Calculated properties

Compound, Case, Theory, Remark, "Binding energy against dissociation into 2 free H atoms (positive = bound), with charge 0 conserved [eV]", "Binding energy relative to 2 free H atoms (positive if bound), Fermi level at the VBM of Ge [eV]", "Binding energy relative to 2 free H atoms (positive if bound), Fermi level at mid-gap of Ge [eV]", "Binding energy of 2 H atoms with respect to free atoms, positive for bound, Fermi level at the Ge conduction-band edge [eV]"
regular Ge-Ge bond with 2 added H in the interfacial region of nitrided GeO2 on Ge(001), 1.1 Å into the Ge from interface 2, r2SCAN, one site in one model; not checked against measurements, 4.14, 4.14, 4.14, 4.14